Formula	System	Theory	Remark	Result
perovskite SrTiO3 with 1 Zn for Ti and 2 Ta for Ti in 4 formula units	lowest arrangement found, stress-free, space group P1	DFT-PBEsol	not checked against measurements	lowest optical phonon frequency at q = 0 (20-atom cell, no non-analytic correction) 42 cm-1; highest zone-centre optical phonon frequency in the 20-atom cell without LO-TO splitting 828 cm-1
rutile TiO$_{2}$ with 2 Al_Ti and 1 V_O per 16-f.u. cell	(100) epilayer, -2% biaxial strain, most stable atomic arrangement identified, sp. gr. Cm	DFT-PBEsol	not checked against measurements; the rutile cell can't hold a distortion that may lower it	lowest optical phonon frequency at q = 0 (47-atom cell, no non-analytic correction) 66 cm-1; highest zone-centre optical phonon frequency in the 47-atom cell without LO-TO splitting 896 cm-1
rutile TiO$_{2}$	epitaxial (101) film with 50% of the strain needed to match RhO$_{2}$, P21/c symmetry	DFT-PBEsol	not checked against measurements	lowest optical phonon frequency at q = 0 (24-atom cell, no non-analytic correction) 26 cm-1; highest zone-centre optical phonon frequency in the 24-atom cell without LO-TO splitting 806 cm-1
rutile TiO$_{2}$ with 2 Ti replaced by Ga and 2 interstitial lithium in a supercell of 8 formula units	stress-free C2 structure, lowest-energy arrangement identified	DFT-PBEsol	not checked against measurements; functionals give different forms of the rutile cell	lowest optical phonon frequency at q = 0 (26-atom cell, no non-analytic correction) 100 cm-1; highest zone-centre optical phonon frequency in the 26-atom cell without LO-TO splitting 801 cm-1
Ga-substituted SrTiO$_{3}$ perovskite (2 Ga replacing Ti, 1 O vacancy, 4-f.u. cell)	lowest arrangement found, stress-free, space group Amm2	DFT-PBEsol	not checked against measurements	lowest optical phonon frequency at q = 0 (19-atom cell, no non-analytic correction) 34 cm-1; highest zone-centre optical phonon frequency in the 19-atom cell without LO-TO splitting 879 cm-1
B1 MgO with 1 substitutional Be on the Mg sublattice per 16-formula-unit supercell	(111) film coherently strained to TiN, space group Cm	DFT-PBEsol	not checked against measurements	lowest optical phonon frequency at q = 0 (32-atom cell, no non-analytic correction) 193 cm-1; highest zone-centre optical phonon frequency in the 32-atom cell without LO-TO splitting 688 cm-1
rutile TiO$_{2}$	P1 structure, (101) film constrained to the WO$_{2}$ lattice	DFT-PBEsol	not checked against measurements	lowest optical phonon frequency at q = 0 (24-atom cell, no non-analytic correction) 68 cm-1; highest zone-centre optical phonon frequency in the 24-atom cell without LO-TO splitting 762 cm-1
Ca-doped rutile TiO$_{2}$ with 2 Ca replacing Ti and 2 O vacancies per 8 formula units	lowest arrangement found, stress-free, space group Amm2	DFT-PBEsol	not checked against measurements; the rutile cell is probably only metastable; the rutile cell is partly reconstructed; its symmetry isn't settled	lowest optical phonon frequency at q = 0 (22-atom cell, no non-analytic correction) 19 cm-1; highest zone-centre optical phonon frequency in the 22-atom cell without LO-TO splitting 853 cm-1
Ca-substituted SrTiO$_{3}$ perovskite (1 Ca replacing Ti, 1 O vacancy, 8-f.u. cell)	stress-free P1 structure, lowest-energy arrangement identified	DFT-PBEsol	not checked against measurements	lowest optical phonon frequency at q = 0 (39-atom cell, no non-analytic correction) 38 cm-1; highest zone-centre optical phonon frequency in the 39-atom cell without LO-TO splitting 861 cm-1
rutile TiO$_{2}$ with 2 Al_Ti and 1 V_O per 8-f.u. cell	(110) epilayer, +1% biaxial strain, most stable atomic arrangement identified, sp. gr. Cm	DFT-PBEsol	not checked against measurements	lowest optical phonon frequency at q = 0 (23-atom cell, no non-analytic correction) 61 cm-1; highest zone-centre optical phonon frequency in the 23-atom cell without LO-TO splitting 844 cm-1
rutile TiO$_{2}$ with 2 Sc_Ti and 1 V_O per 8-f.u. cell	(110) epilayer, +2% biaxial strain, most stable atomic arrangement identified, sp. gr. Cm	DFT-PBEsol	not checked against measurements; for one orientation of the dopants	lowest optical phonon frequency at q = 0 (23-atom cell, no non-analytic correction) 48 cm-1; highest zone-centre optical phonon frequency in the 23-atom cell without LO-TO splitting 795 cm-1
rutile TiO$_{2}$ with 2 Al_Ti and 1 V_O per 8-f.u. cell	(001) film with in-plane lattice fixed to RuO$_{2}$, most favorable arrangement found, space group Cm, No. 8	DFT-PBEsol	not checked against measurements	lowest optical phonon frequency at q = 0 (23-atom cell, no non-analytic correction) 86 cm-1; highest zone-centre optical phonon frequency in the 23-atom cell without LO-TO splitting 862 cm-1
NaCl-type SrO–BaO superlattice with (110) orientation	3 and 1 cation planes in turn, stress-free, space group Pmmm	DFT-PBEsol	not checked against measurements	lowest optical phonon frequency at q = 0 (16-atom cell, no non-analytic correction) 61 cm-1; highest zone-centre optical phonon frequency in the 16-atom cell without LO-TO splitting 411 cm-1
Ti-site-substituted SrTiO$_{3}$ in the perovskite structure (5 Sn per 8 f.u.)	one quasirandom arrangement, vanishing stress tensor, sp. gr. P1	DFT-PBEsol	not checked against measurements	lowest optical phonon frequency at q = 0 (40-atom cell, no non-analytic correction) 59 cm-1; highest zone-centre optical phonon frequency in the 40-atom cell without LO-TO splitting 767 cm-1
(Al, Ta) co-doped SrHfO$_{3}$ perovskite (1 Al and 1 Ta on Hf sites per 8 f.u.)	space group P$\bar{1}$, lowest-energy configuration sampled, fully relaxed at zero pressure	DFT-PBEsol	not checked against measurements	lowest optical phonon frequency at q = 0 (40-atom cell, no non-analytic correction) 35 cm-1; highest zone-centre optical phonon frequency in the 40-atom cell without LO-TO splitting 841 cm-1
(Sc, Nb) co-doped SrTiO$_{3}$ perovskite (1 Sc and 1 Nb on Ti sites per 8 f.u.)	stress-free P1 structure, lowest-energy arrangement identified	DFT-PBEsol	not checked against measurements; functionals give different space groups	lowest optical phonon frequency at q = 0 (40-atom cell, no non-analytic correction) 40 cm-1; highest zone-centre optical phonon frequency in the 40-atom cell without LO-TO splitting 830 cm-1
rutile TiO$_{2}$ with 2 N_O + 1 V_O per 8 f.u.	energetically preferred among the configurations studied, mechanically free, space group No. 44 (Imm2)	DFT-PBEsol	not checked against measurements	lowest optical phonon frequency at q = 0 (23-atom cell, no non-analytic correction) 67 cm-1; highest zone-centre optical phonon frequency in the 23-atom cell without LO-TO splitting 845 cm-1
Pb-doped, O-deficient anatase TiO$_{2}$ (1 Pb_Ti + 1 V_O in 12 f.u.)	stress-free P1 structure, lowest-energy arrangement identified	DFT-PBEsol	not checked against measurements; the anatase cell is partly reconstructed	lowest optical phonon frequency at q = 0 (35-atom cell, no non-analytic correction) 58 cm-1; highest zone-centre optical phonon frequency in the 35-atom cell without LO-TO splitting 876 cm-1
(Y, Ta) co-doped SrHfO$_{3}$ perovskite (1 Y and 1 Ta on Hf sites per 8 f.u.)	space group P$\bar{1}$, lowest-energy configuration sampled, fully relaxed at zero pressure	DFT-PBEsol	not checked against measurements	lowest optical phonon frequency at q = 0 (40-atom cell, no non-analytic correction) 61 cm-1; highest zone-centre optical phonon frequency in the 40-atom cell without LO-TO splitting 806 cm-1
anatase TiO$_{2}$ co-doped with 1 Sr substituting for Ti and 2 interstitial H per 16 formula units	stress-free C2 structure, lowest-energy arrangement identified	DFT-PBEsol	not checked against measurements	lowest optical phonon frequency at q = 0 (50-atom cell, no non-analytic correction) 56 cm-1; highest zone-centre optical phonon frequency in the 50-atom cell without LO-TO splitting 3452 cm-1
Ruddlesden-Popper phase Ba$_{2}$HfO$_{4}$	I4/mmm, cell relaxed at zero pressure	DFT-PBEsol	not checked against measurements	lowest optical phonon frequency at q = 0 (28-atom cell, no non-analytic correction) 35 cm-1; highest zone-centre optical phonon frequency in the 28-atom cell without LO-TO splitting 800 cm-1
Ti-site-substituted CaTiO$_{3}$ in the perovskite structure (1 Hf per 8 f.u.)	P1 symmetry, relaxed to zero stress	DFT-PBEsol	not checked against measurements	lowest optical phonon frequency at q = 0 (40-atom cell, no non-analytic correction) 79 cm-1; highest zone-centre optical phonon frequency in the 40-atom cell without LO-TO splitting 814 cm-1
Ruddlesden-Popper-type Sr$_{4}$Ti$_{3}$O$_{10}$ in which Ti is partly replaced by Al and Nb (1 and 1, respectively, per 2 formula units)	lowest arrangement found, stress-free, space group Cmmm	DFT-PBEsol	not checked against measurements; its symmetry isn't settled; a negative frequency is imaginary	lowest optical phonon frequency at q = 0 (34-atom cell, no non-analytic correction) -11 cm-1; highest zone-centre optical phonon frequency in the 34-atom cell without LO-TO splitting 831 cm-1
perovskite SrTiO3 with 2 Nb for Ti and 1 Sr vacancy in 8 formula units	lowest arrangement found, stress-free, space group P2	DFT-PBEsol	not checked against measurements	lowest optical phonon frequency at q = 0 (39-atom cell, no non-analytic correction) 46 cm-1; highest zone-centre optical phonon frequency in the 39-atom cell without LO-TO splitting 851 cm-1